When the (100) surface of t-zirconium dioxide (5.4 Å thick film) is calculated with DFT-PBEsol, the conduction band minimum below the vacuum level is 2.18 eV. In experiments on ZrO2 (phase not stated), the electron affinity is 2.5 eV. We ran PBEsol+U on the (010) surface of TiSiO4 [Cmmm] (12.7 Å film) and found that its conduction band minimum below the vacuum level is 6.06 eV. When the (10-10) surface of hexagonal InGaBiI [P6_3mc] (4.4 Å thick film) is calculated with DFT-PBE, the conduction band minimum below the vacuum level is 4.50 eV. We ran HSE06@PBE on the (11-20) surface of rhombohedral InGaN2 [R3m] (6.8 Å thick film) and found that its conduction band minimum below the vacuum level is 4.52 eV. When the (100) surface of orthorhombic GeSiO4 [Pmn2_1] (8.3 Å thick film) is calculated with HSE06@PBE, the conduction band minimum below the vacuum level is 5.28 eV. When the (10-10) surface of InAlO3 [P63/mmc] (8.5 Å film) is calculated with DFT (LDA), the conduction band minimum below the vacuum level is 4.77 eV. We ran r2SCAN+rVV10 on a two-dimensional (2D) nanosheet of monoclinic BiNbS2Se2 [Pm] (3-layer slab) (remark: doubtful) and found that its conduction band minimum below the vacuum level is 5.39 eV. We ran HSE03 on the (001) surface of monoclinic HfO2 [P21/c] (5.2 Å film) (remark: doubtful: the cells may differ in a second way, such as a distortion that only some of them made, so their differences needn't come from the stated change) and found that its conduction band minimum below the vacuum level is 2.52 eV. In the lab, HfO2 (phase not stated) shows an electron affinity of 2.7 eV. We ran vdW-DF2 on the (11-20) surface of HgCd2ZnO4 [P3m1] (8.7 Å film) and found that its conduction band minimum below the vacuum level is 5.22 eV. We ran DFT (LDA) on the (11-20) surface of 9R-zinc sulphide (5.6 Å thick film) and found that its conduction band minimum below the vacuum level is 3.67 eV. Experimentally, ZnS (cubic, F-43m) has an electron affinity of 3.9 eV (298 K). We ran DFT-HSE06 on a sheet of SnPtTeSSe2 (remark: doubtful) and found that its conduction band minimum below the vacuum level is 4.28 eV. When the (11-20) surface of CsRbH2 [R-3m] (8.8 Å film) is calculated with DFT-PBE, the conduction band minimum below the vacuum level is 0.92 eV.